{"formula": "Fe10O11", "sg": "P-1, No. 2", "case": "(001) slab, top layer O, then Fe, O and Fe, from the bulk band edges", "xc": "r2SCAN+U", "EA [eV]": 3.23}
{"formula": "Heusler Co2FeGe", "sg": "Fm-3m, No. 225", "case": "neutral Fe monovacancy (VFe), Fe-rich", "xc": "r²SCAN", "formation energy E_f [eV]": 1.17}
{"formula": "monoclinic CsHSO4", "case": "(100) slab, top layer O, then O and Cs, from the bulk band edges", "xc": "HSE06", "EA [eV]": 0.76}
{"formula": "Hg5TeS4", "sg": "P3m1", "case": "neutral Te vacancy, site 1a at 0 0 0.66, Te-rich", "xc": "r2SCAN+rVV10", "formation energy before relaxation [eV]": 2.30}
{"formula": "SrPdIn2", "sg": "Cmcm, No. 63", "case": "dilute limit of Cu doping", "xc": "r²SCAN", "remark": "it replaces Pd; with a chemical potential of -0.93 eV for the replaced atom", "impurity solution energy relative to its pure element [eV]": 0.33}
{"formula": "SrTiN2", "sg": "P4/nmm", "case": "interstitial Sr", "xc": "r2SCAN with HSE06 band edges", "remark": "further charges may be stable", "E(2+/+) - E_VBM [eV]": 1.93, "E_CBM - E(2+/+) [eV]": 0.03, "E(+/0) - E_VBM [eV]": 1.95, "E_CBM - E(+/0) [eV]": 0.01}
{"formula": "CuAlSeS", "sg": "I212121, No. 24", "case": "S monovacancy (VS)", "xc": "r2SCAN with HSE06 band edges", "E(2+/0) - E_VBM [eV]": 0.51, "E_CBM - E(2+/0) [eV]": 2.12, "E(0/−) - E_VBM [eV]": 1.93, "E_CBM - E(0/−) [eV]": 0.70, "E(−/2−) - E_VBM [eV]": 2.37, "E_CBM - E(−/2−) [eV]": 0.25}
{"formula": "BaZn3V2O8(OH)2", "sg": "R-3m, No. 166", "case": "H monovacancy (v_H)", "xc": "r2SCAN with HSE06 band edges", "remark": "further charges may be stable; By its imaginary polar vibration the perfect crystal would distort at 0 K, and these numbers are for the undistorted form", "E(0/−) - E_VBM [eV]": 1.18, "E_CBM - E(0/−) [eV]": 3.47}
{"formula": "Sc4O", "sg": "Cmce, No. 64", "case": "(001) slab, top layer Sc, then 2 Sc", "xc": "r²SCAN", "E_vac − EF [eV]": 3.76}
{"formula": "ScZrTi2As2", "sg": "I4mm, No. 107", "case": "(103) slab, top layer a half-occupied layer of As, then Zr", "xc": "r²SCAN", "E_vac − EF [eV]": 3.80}
{"formula": "HgZn3Te4", "sg": "Pmn21, No. 31", "case": "Te interstitial (Te_i), in the growth that favours it most", "xc": "r2SCAN+rVV10 with HSE06 band edges", "energy of formation for net charge +2 with the electron chemical potential at the VBM [eV]": 1.75, "energy of formation for net charge +1 with the electron chemical potential at the VBM [eV]": 1.79, "energy of formation for net charge 0 with the electron chemical potential at the VBM [eV]": 2.15, "energy of formation for net charge -1 with the electron chemical potential at the VBM [eV]": 4.19, "energy of formation for net charge -2 with the electron chemical potential at the VBM [eV]": 6.05}
{"formula": "CuMg2(PO4)2", "sg": "P-1, No. 2", "case": "(010) slab, top layer a half-occupied layer of Cu, then O", "xc": "r²SCAN", "occupied surface-state energy relative to the VBM [eV]": 0.38, "azimuthally averaged tensile surface stress [N/m]": 1.1}